compound	theory	ΔE<sub>f</sub> [eV atom⁻¹]	experiment
αII-VO(PO<sub>4</sub>)	r²SCAN+rVV10	-2.5	VO(PO4) (phase not stated): formation enthalpy = -1658.5 kJ/mol (298 K)